## TlBr in Cmcm
r2SCAN+rVV10 shifted to the HSE06 gap results
static refractive index n(0): 2.34
electronic contribution to the dielectric constant: 5.49
refractive index at 589 nm: 2.51
optical birefringence (λ → ∞): 0.117
birefringence at a wavelength of 589 nm: 0.161
lowest photon energy with direct absorption coefficient α_dir ≥ 1 μm⁻¹: 2.76 eV
measured: TlBr (Pm-3m): refractive index = 2.3 (at 750 nm), electronic permittivity = 5.4 (from n squared)

## Ba2BeP2 in Ibam
r2SCAN+rVV10 shifted to the HSE06 gap results
static refractive index n(0): 2.91
electronic contribution to the dielectric constant: 8.47
refractive index at 589 nm: 3.42
optical birefringence (λ → ∞): 0.272
birefringence at a wavelength of 589 nm: 0.248
lowest photon energy with direct absorption coefficient α_dir ≥ 1 μm⁻¹: 1.20 eV

## F6FeInK in C2/c
r2SCAN+U shifted to the HSE06 gap results
static refractive index n(0): 1.43
electronic contribution to the dielectric constant: 2.05
refractive index at 589 nm: 1.44
optical birefringence (λ → ∞): 0.021
birefringence at a wavelength of 589 nm: 0.023
Abbe number: 61

## F4Fr2O2Os in C2/m
r2SCAN shifted to the HSE06 gap results
static refractive index n(0): 1.76
electronic contribution to the dielectric constant: 3.11
refractive index at 589 nm: 1.80
optical birefringence (λ → ∞): 0.394
birefringence at a wavelength of 589 nm: 0.446
Abbe number: 29